## orthorhombic CrTa2O5N [Cmmm]
r2SCAN+U shifted to the HSE06 gap results
refractive index at 589 nm (along a): 2.58
refractive index at 589 nm (along b): 2.26
refractive index at 589 nm (along c): 2.63

## monoclinic Rb2Mg3O4 [C2/c]
r2SCAN shifted to the HSE06 gap results
refractive index at 589 nm (at 32° from a): 1.68
refractive index at 589 nm (along b): 1.70
refractive index at 589 nm (at 44° from c): 1.70